Calculated properties

| crystal | case | functional | remark | r(F-Mo), average bond length for added F atoms bonded to 2 Mo [angstrom] |
|---|---|---|---|---|
| MoS$_{2}$ nanosheet one layer thick, carrying 8.6 F adatoms per square nanometre | 1.40 nm² cell | r2SCAN+rVV10 | a rebuilt layer, which a real surface needn't reach | 2.085 |